First-principles data

Co₃Y (R-3m, No. 166), -2.4% biaxial strain in (0001), no Poisson relaxation; PET-OMat-S (machine-learned potential); elastic strain energy 14.61 meV atom⁻¹; average in-plane normal stress (+ tensile, − compressive) -7.390 GPa
AlTlSSe (R3m, No. 160), using the TlGaSSe cell parameters; PBEsol; lowest zone-centre optic mode frequency (negative when imaginary) 45.95 cm^-1